Computed values

formula, space group, case, theory, remark, net magnetic moment [μB/atom]
CdCoSe2, #115, -, r²SCAN+SOC, not the ground state, 0.75
L12 VPd3, -, uniaxial [001] strain of +3%, GGA-PBEsol, -, 0.31
Gd3Pd6In2Sn3, #59, -, PBE+U, -, 1.57
FeGeO2, #8, -, rev-vdW-DF2, -, 0.00